Calculated properties

orthorhombic SrAg$_2$GeSe$_4$ (#23) | mBJ | calculated TB-mBJ direct–fundamental bandgap difference ΔE$_g$: 0.00 eV
V2InC (P63/mmc) | r²SCAN | volume per atom: 13.2 Å³ per atom
Ta3SiC (Cmcm) | Ziman's formula (on r2SCAN's electron-phonon coupling, with PBEsol's spin-orbit correction) | d ln ρ$_e$-ph/dT at room temperature (r2SCAN, SOC-corrected where applicable): 0.393 % per K
Er2Mo2Si2C (C2/m) | r²SCAN | compression modulus: 151 GPa
MnCo5Ga4 (R-3m), (01-12) surface | r²SCAN | surface energy: 2.29 J/m²
orthorhombic intermetallic Ca$_2$Pd$_2$Bi (#71) | r²SCAN | total magnetic moment per atom: 0.00 μB/atom
tetragonal barium bismuth oxide (Ba$_7$Bi$_3$O$_2$) (#139) | r2SCAN+rVV10 | volume per atom: 34.8 Å³ per atom
tetragonal Al$_2$SiO$_5$ (#141) | Boltzmann equation in r2SCAN | wave-like tunneling fraction of the lattice thermal conductivity at room temperature from the Boltzmann transport equation with r2SCAN: 5.43 % | highest-to-lowest directional ratio of lattice thermal conductivity κ$_l$ at room temperature obtained by solving the BTE with r2SCAN force constants: 2.47 | lattice thermal conductivity along the least conductive direction at room temperature (BTE, r2SCAN): 9.67 W m⁻¹ K⁻¹ | mean phonon Γ/ω at room temperature (r2SCAN BTE): 1.60 % | r2SCAN direction-averaged lattice thermal conductivity κ$_L$ at room temperature: 19.13 W m⁻¹ K⁻¹; vs experimental value: Al2SiO5 (sillimanite, Pnma): thermal conductivity = 9.09 W/(m K) (polycrystal, 298 K)
RaAs8 (P-1), (001) surface | r²SCAN | surface energy: 0.46 J/m²
cubic intermetallic HfMoZn$_4$ (#216) | r²SCAN | density ρ: 10.07 g/cm³ | energy relative to competing phases: -26 meV per atom | cohesive energy (E$_{coh}$): 3.18 eV atom⁻¹ | N(E$_F$): 0.41 per eV per atom
(40$\bar{1}$) monoclinic Y$_6$C$_2$N surface (#12) | r2SCAN+rVV10 | workfunction: 3.26 eV
trigonal CaFeTeO$_6$ (#149) | r2SCAN+U | formation energy per atom: -1.82 eV atom⁻¹